Calculated properties

When the (C_i–V_Ru) defect complex in RuSi (ruthenium monosilicide) (No. 221) is calculated with DFT-r2SCAN (remark: not checked against measurements), the formation energy relative to that of C's most stable site (extreme Ru-rich limit, where a native defect costs no energy) is 0.54 eV, the formation energy relative to that of C's most stable site (extreme Si-rich limit, where a native defect costs no energy) is 0.00 eV and the formation energy relative to that of C's most stable site (chemical potentials midway between their two extremes) is 0.00 eV.

We ran r2SCAN on r2SCAN+rVV10 geometries on reacted SiH2Cl2 (split into ClH2Si (on Cu and O) and Cl (on Cu)) on bare Cu2O(111) surface (coverage = 0.81/nm2) (remark: another termination may be more stable; the surface is metastable, as it has a lower form; includes a rearrangement of the slab; other products may be lower) and found that its shift of the vacuum level by the adsorbate (relative to the adsorbate-free surface) is -0.12 eV.

When an O atom (bonded to 3 In and 1 Zn; 3.81 Å from the defect) at an O vacancy holding two H (charge +2; as one H on metal and a hydroxyl; the missing O was bonded to 2 In and 1 Zn; nearest metals Zn at 1.8 Å, In at 2.2 Å, In at 2.5 Å, In at 3.4 Å and In at 3.4 Å) in amorphous InZnO_x (In/Zn = 5/1) is calculated with DFT-r2SCAN (remark: not checked against measurements; a learned potential made the glass; without the cell's charged background, about 0.2 eV higher per unit of positive charge; with the core hole its sign may differ), the initial-state O 1s binding-energy shift (relative to its element's mean in the defect-free film) is 0.08 eV and the initial-state O 1s binding-energy shift (relative to the same atom without the defect) is 0.24 eV.

We ran DD-r2SCAN on Zr_Sn in rutile tin dioxide (most stable configuration of each charge state) (remark: not checked against measurements) and found that its relaxation volume (charge 0) is 2.9 Å³, its slope of the formation energy with tensile biaxial strain in the (001) plane (charge 0) is -43 meV/% and its slope of the formation energy with tensile strain under uniaxial stress along [100] (charge 0) is -9 meV/%.

We ran TASK on O_i near the interfaces of the HfO2/SiO2/Si(110) stack (4.1 Å into the amorphous HfO2 from interface 3, the second interface of SiO2 with HfO2, bonded to 2 Hf + 1 O at charge 0, bonded to 3 Hf at charge -2) (remark: one site in one model; one charge is only metastable; the defect moves or rebonds away from this site; its depth differs with its charge; the same calculation in HSE06 missed its lab check) and found that its transition level above valence band of Si (0/-2) is -1.94 eV.

We ran r2SCAN with HSE06 band edges on Co_Zr in PbZrO3 (lead zirconate) (No. 55) (at the chemical-potential limit giving the lowest formation energy, Δμ(Co) = -1.77 eV, Δμ(Zr) = -9.04 eV (elemental references)) (remark: not converged with the cell's size; not checked against measurements) and found that its formation energy with Fermi level at valence band top (charge +2) is 1.10 eV.

When a vanadium-on-Zr substitution in monoclinic zirconia (No. 14) (charge -2, spin 3/2, about C1 symmetry, nucleus: O with 3 Zr at 2.10 to 2.23 Å and 1 V at 2.26 Å, 2.26 Å from the atom with the most spin) is calculated with DFT-HSE06, the isotropic ¹⁷O hyperfine coupling a is -1.54 MHz, the axial ¹⁷O hyperfine coupling b (A∥ = a + 2b) is 0.58 MHz, the quadrupole coupling eQVzz/h of ¹⁷O is 0.42 MHz, the field-gradient asymmetry η is 0.39, the net spin on the atom (in its Voronoi cell) is 0.031 electrons and the net p spin on the atom (in its PAW sphere) is 0.004 electrons.

We ran DD-PBE0 on HSE06 geometries on the (Ca_Ga–Zr_Ga) defect complex in monoclinic gallium oxide (charge +1, spin 1/2, on the Ga site with 6 O at a mean 2.00 Å and the Ga site with 6 O at a mean 2.00 Å, about C1 symmetry, nucleus: O with 3 Ga at 1.84 to 1.97 Å, 2.77 Å from the atom with the most spin) and found that its isotropic ¹⁷O hyperfine coupling a is -13.9 MHz, its axial ¹⁷O hyperfine coupling b (A∥ = a + 2b) is -10.8 MHz, its quadrupole coupling eQVzz/h of ¹⁷O is 4.27 MHz and its net spin on the atom (in its Voronoi cell) is 0.059 electrons.

When In_Hf near the a-HfO2/a-InGaZn4O7 interface (at a depth of 1.1 Å in amorphous HfO2 from interface 2, 6-fold coordinated by O) is calculated with DFT-HSE06 (remark: one site in one model; a metastable level; involves a charge at which the stack's own anions bond to each other; this method missed its lab check; includes rebonding), the mass-weighted displacement ΔQ between the charge states (+1/0) is 5.6 amu^½ Å.

When the (Si_Ga–F_i) defect complex in wurtzite gallium nitride (charge 0, Cs symmetry, local vibrational mode: the 10th highest of 10 found about its light atoms, in a phonon gap) is calculated with DFT-r2SCAN (remark: its lab check passed, but had no case like this; further local modes may be missing), the harmonic wavenumber is 383 cm-1 and the harmonic wavenumber (³⁰Si in place of ²⁸Si at the defect's Si) is 382 cm-1.

We ran r2SCAN+rVV10 on the reaction Se-Se + H2 → Se-H + H-Se of one molecule with one Se-Se bond in amorphous As2Se3 (at one 2.36 Å bond picked as typical, with the attacked Se bonded to 1 Se and 1 As, and the leaving Se to 1 Se and 1 As at an angle of 108° to the bond) (remark: a learned potential made the glass) and found that its zero-point correction to the energy of the molecule beside the bond before it reacts (relative to the free gas and the empty glass) is 0.10 eV and its zero-point correction to the reaction energy (from the free gas and the empty glass) is 0.12 eV.

When interstitial Fe in alpha-quartz GeO2 (P3121) (in the growth that favours it most, with chemical potentials relative to the elements of -0.33 eV for Fe) is calculated with r2SCAN with HSE06 band edges (remark: a lower state may be missing; an unsure finite-size correction; not checked against measurements), the formation energy with Fermi level at valence band top (charge +4) is -6.13 eV and the formation energy with Fermi level at valence band top (charge +3) is -6.65 eV.

When a Br atom (bonded to 2 Hf of the surface) of reacted Br2 (split into Br (on Hf) and Br (on O)) on bare m-HfO2(-111) surface (coverage = 0.76/nm2) is calculated with PBEsol ΔSCF on r2SCAN+rVV10 geometries (remark: its lab check passed, but had no case like this; other products may be lower), the core-level Br 3d5/2 binding energy (from the vacuum level of the adsorbate-free surface, calibrated to one measured line) is 73.77 eV.

When the (Al_Hf–H_i) defect complex in HfZrO4 (HZO) (No. 7) (polar orthorhombic phase, Hf and Zr in alternate (001) planes, charge -1, spin 1/2, about C1 symmetry, nucleus: Zr with 7 O at 2.04 to 2.31 Å, 3.55 Å from the atom with the most spin) is calculated with DD-PBE0 on HSE06 geometries (remark: hardly checked against measurements for such a metal; this charge is never the stable one; the orbital term is left out, and may be large; the isotropic part lacks core polarization), the axial ⁹¹Zr hyperfine coupling b (A∥ = a + 2b) is 0.54 MHz.

We ran DFT-r2SCAN on an In atom (bonded to 4 O; 2.97 Å from the defect) at an O vacancy holding one H (charge +1; as H on metal; the missing O was bonded to 2 In and 2 Zn; nearest metals Zn at 1.9 Å, In at 2.1 Å, Zn at 2.6 Å, In at 3.0 Å and In at 3.6 Å) in amorphous In-Zn oxide (In:Zn = 1:1) (remark: such values missed their lab check, which had only other elements; a learned potential made the glass) and found that its quadrupole coupling C_Q of ¹¹⁵In is -341 MHz and its field-gradient asymmetry η is 0.73.

When AlI3 on EtCp-covered Al/Ni-terminated NiAl(110) (3.0 EtCp per nm²) (lateral cell area: 1.64 nm²) is calculated with rev-vdW-DF2 (remark: an adsorbed state may be short-lived; it may split as it lands), the longest Al-I bond length within the adsorbate is 2.58 Å.

When the rearranged defect that began as N on Al's site in Ni5Al3 (Cmmm) (begun on the 4j Al site, with the a axis shorter than b) is calculated with r2SCAN + defect scattering theory (remark: not checked against measurements; a host atom left its site as it relaxed), the residual resistivity in the dilute limit (averaged over directions) is 50.0 μΩ cm per at.%, the residual resistivity in the dilute limit (along a) is 38.9 μΩ cm per at.%, the residual resistivity in the dilute limit (along b) is 75.8 μΩ cm per at.% and the residual resistivity in the dilute limit (along c) is 35.4 μΩ cm per at.%.

When O vacancy close to the Ge(111)/GeO2 interface (at a depth of 0.6 Å in amorphous GeO2 from interface 1, 2-fold coordinated by Ge) is calculated with HISS (remark: one site in one model; shallow levels aren't counted), the stable charge across the gap of Ge is 0.00 e.

We ran DFT-r2SCAN on a Ga atom (bonded to 5 O; 3.74 Å from the defect) at interstitial H (charge +1; as a hydroxyl; nearest metals Ga at 2.4 Å, Ga at 2.5 Å, Ga at 2.7 Å, Ga at 2.7 Å and In at 3.5 Å) in amorphous In-Ga oxide (In:Ga = 1:5) (remark: not checked against measurements; a learned potential made the glass; includes a lasting rearrangement of the glass; without the cell's charged background, about 0.2 eV higher per unit of positive charge; with the core hole its sign may differ) and found that its initial-state Ga 1s binding-energy shift (relative to its element's mean in the defect-free film) is -0.21 eV and its initial-state Ga 1s binding-energy shift (relative to the same atom without the defect) is -0.10 eV.

We ran r2SCAN+rVV10 in VASP on WF6 on bare (unpassivated) zincblende ZnS(110) (molecular adsorption, coverage 0.82 nm⁻²) (remark: this method missed its lab check) and found that its adsorption energy (negative if bound) is -0.46 eV.

We ran PBEsol (partly with r2SCAN force constants) + T-matrix and Boltzmann transport on H_i in cubic aluminum antimonide ([defect] = 1×10²⁰ cm⁻³, q = +1, ignoring scattering from mobile carriers) (remark: the same calculation in r2SCAN missed its lab check on dopants that give free carriers; the defect's scattering is probably a little low; rough, as an atom is too loosely held to be harmonic) and found that its lattice thermal conductivity at 300 K (free paths limited by boundaries to 20 nm) is 4.04 W/(m K), its lattice thermal conductivity at 300 K (free paths limited by boundaries to 100 nm) is 8.40 W/(m K) and its lattice thermal conductivity at 300 K (free paths limited by boundaries to 1000 nm) is 15.3 W/(m K).

When the (Ag_Zn–Si_Zn) defect complex in B4 zinc oxide (charge +2, C1 symmetry, local vibrational mode: the 4th highest of 4, mostly of atoms other than the defect's Si) is calculated with DFT-r2SCAN (remark: its lab check passed, but had no case like this), the isotope shift of the harmonic wavenumber (³⁰Si in place of ²⁸Si at the defect's Si) is -0.9 cm-1.

When a Zn atom (bonded to 4 O at 1.89 to 2.21 Å) in amorphous indium gallium zinc oxide with an atomic ratio of In:Ga:Zn = 3:2:1 (defect-free quenched configuration #3) is calculated with DFT-r2SCAN (remark: such values missed their lab check; a learned potential made the glass), the quadrupole coupling C_Q of ⁶⁷Zn is 44.4 MHz and the field-gradient asymmetry η is 0.60.

We ran DFT-PBEsol on the band of the antisymmetric C-H stretch of CH3 bonded to C (2 modes per cell) at the reacting site after the step N-H* + Si(nPr)(OMe)3 → N-Si(nPr)(OMe)2* + MeOH on (0001)-oriented β-Si3N4 with 6.0 NH2 and 6.0 NH surface species per nm² (A_cell = 1.5 nm²) (remark: such values missed their lab check in r2SCAN+rVV10; the product may have lower forms) and found that its harmonic wavenumber (intensity-weighted mean) is 3013 cm-1.

We ran HSE06 + one-dimensional multiphonon theory on the (Ge_Si–Na_i) defect complex in α-quartz silica (spin magnetic moments of 1 and 0 μB in charge states 0 and -1, respectively, metastable in charge state -1) (remark: one charge is never the lowest (negative U); such values missed their lab check badly, and real capture can be far faster) and found that its direct multiphonon capture cross-section at 300 K (electron capture at charge 0) is 2e-14 cm², its direct multiphonon capture cross-section at 150 K (electron capture at charge 0) is 2.3e-14 cm², its direct multiphonon capture cross-section at 450 K (electron capture at charge 0) is 2e-14 cm², its direct multiphonon capture coefficient at 300 K (electron capture at charge 0) is 3.3e-07 cm³/s and its activation energy of the capture cross-section near 300 K (electron capture at charge 0) is 0.00 eV.

We ran r2SCAN molecular dynamics on the recoil ejection of CuI from the surface of (111)-oriented copper with 1.5 × 10¹⁴ iodine atoms/cm² added to its bare surface (kick along the outward normal to the group CuI as a whole with ligands that it shared with its neighbours, which has 9 Cu-Cu and 2 I-Cu bonds to the surface and whose Cu lies 2.22 Å below the highest atom, 0.66 nm² cell at 0 K) (remark: this method missed its lab check on differences between elements' cohesive energies; the threshold for a recoil of one of its atoms alone could be quite different) and found that its threshold recoil energy is 5.20 eV and its ratio of the threshold recoil energy to the frozen-atom removal energy is 1.07.

When F-43m AlP with [Se_P] = 1.5×10²¹ cm⁻³ (6.25% of P sites) (periodic charge-neutral doping, pristine r2SCAN lattice constants, SOC not included) is calculated with HSE06 on r2SCAN geometries (remark: this method missed its lab check), the optical effective mass (undoped host with as many electrons in rigid bands) is 0.444 m_e and the unscreened plasma energy (undoped host with as many electrons in rigid bands) is 2.17 eV.

We ran RPBE//rev-vdW-DF2 on MoF6* + Si(CH3)3* → MoF5* + SiF(CH3)3* on Mo(110) (remark: this method puts whole depositions too far uphill; an adsorbed state has a lower form, perhaps behind a barrier) and found that its reaction energy (each species adsorbed separately) is -1.68 eV.

When a Si atom (in Cl5Si2; bonded to 2 Cl and Si, and to 2 O of the surface) of the adsorbed product of the step O-H* + Si2Cl6 → O-Si(SiCl3)Cl2* + HCl (SiCl3 = trichlorosilyl) on hydroxylated bixbyite In2O3(111) surface with 3.4 bridging OH groups per nm² (coverage = 0.56/nm2) is calculated with PBEsol ΔSCF on r2SCAN+rVV10 geometries (remark: not checked against measurements; the product may have lower forms), the core-level Si 2p3/2 binding-energy shift (relative to Si bonded to 3 Cl and Si in gaseous Si2Cl6) is -2.58 eV.

We ran r2SCAN+rVV10 on an individual Br atom on a defect-free, free-standing trigonal prismatic (1H) WSe2 monolayer (permeation TS) (remark: bonds of the sheet break open; new bonds form within the sheet) and found that its distance from the sheet's mid-plane is 1.30 Å, its Bader charge of Br is -0.37 e, its magnetic moment in the PAW sphere of Br is 0.10 μB, its shortest distance from the guest Br to the sheet's Se is 2.48 Å, its shortest distance from the guest Br to the sheet's W is 2.57 Å and its largest displacement of an atom of the sheet is 1.49 Å.

When the ligand transfer F* + Hhfac → hfac* + HF, which hands hfac to a top Li atom (originally bonded to 5 F) on LiF(100) (1.18 nm² cell) is calculated with ωB97M-V//r2SCAN+rVV10 (remark: not checked against measurements), the adsorption energy before reaction (negative if bound) is -0.75 eV and the reaction energy (from the separated reactants to the separated products, in the surface's lowest form found) is 0.61 eV.

We ran ωB97M-V//ωB97X-D3(BJ) on the gas-phase protolysis TaH3Cp2 + PH3 → TaH3(PH2)Cp + CpH (remark: this method missed its lab check on activation energies) and found that its activation enthalpy at 298 K (from separated reactants, singlet path) is 240.3 kJ/mol.